DFT results

## CuHgInTe3 [Cm], (010) surface, 4.4 Å film
DFT (PBEsol) results
ionization potential (IP): 4.73 eV